r²SCAN gives a Zn atom (bonded to 4 O; 3.37 Å from the defect) at interstitial H (charge -1; as H on metal; nearest metals Ga at 1.6 Å, In at 2.1 Å, In at 2.9 Å, Zn at 3.4 Å and Ga at 3.7 Å) in amorphous In-Ga-Zn oxide (In:Ga:Zn = 2:1:3) (remark: not checked against measurements; a learned potential made the glass; usually not the lowest form at this charge; includes a lasting rearrangement of the glass; without the cell's charged background, about 0.2 eV higher per unit of positive charge; with the core hole its sign may differ) an initial-state Zn 1s core-level shift (CLS) from the mean Zn binding energy in the defect-free film of 0.27 eV and an initial-state Zn 1s core-level binding energy shift relative to the same atom in the defect-free structure of 0.09 eV.

r²SCAN gives a Ga atom (bonded to 4 O at 1.82 to 1.89 Å) (the higher in coupling of 2 such) in non-crystalline Ga-Zn oxide of metal composition Ga:Zn = 1:1 (defect-free, quenched sample 7) (remark: such values missed their lab check; a learned potential made the glass) a ⁷¹Ga quadrupole coupling C_Q (eQV_zz/h) of -12.8 MHz and an asymmetry parameter η of the electric field gradient tensor of 0.22.

DD-r²SCAN predicts that a N–Cd defect pair (N_P–Cd_Ga) in zincblende GaP (in its lowest form at each charge) (remark: not checked against measurements) has a lowest eigenvalue of the elastic dipole tensor in charge state -1, with the Fermi level at the VBM (positive for lattice expansion) of -8.0 eV, a second-largest principal value of the elastic dipole tensor Pij at q = -1 with the Fermi level at the valence band edge (positive sign for expansion) of -8.0 eV and an elastic dipole tensor, max. principal value (q = -1, EF at VBM, > 0 for expansion) of -5.0 eV.

r²SCAN on r²SCAN+rVV10 geometries gives the reaction Si-N + HCl → Si-Cl + H-N of one molecule with one Si-N bond in Si-rich a-SiN:H with 13 at.% H (Si52N56H16 model) (lowest found in a search over such bonds) (remark: the same calculation in r2SCAN+rVV10 missed its lab check on reaction energies; the glass is a bond-switching model) a ΔrE relative to the infinitely separated molecule and glass, negative if exoergic of -0.65 eV.